a-InGaZnO4 model prepared by cooling at 3 K/ps, In atom (with a share of the trapped electrons; neighbours O at 2.16, 2.30, 2.33 and 2.42 Å; nearest metal Zn at 2.66 Å; 3.46 Å from the defect) at interstitial H (charge -1; as a hydroxyl; nearest metals Zn at 2.3 Å, Zn at 2.6 Å, Zn at 2.6 Å, In at 2.7 Å and Zn at 2.9 Å) | LAK ΔSCF on r2SCAN geometries (remark: not checked against measurements; a learned potential made the glass; metals trap two of the electrons, and in HSE06 such forms are almost never as stable as charge +1; includes a lasting rearrangement of the glass; without the cell's charged background, about 0.2 eV higher per unit of positive charge) | core-level In 3d binding-energy shift (relative to its element's mean in the defect-free film) -0.06 eV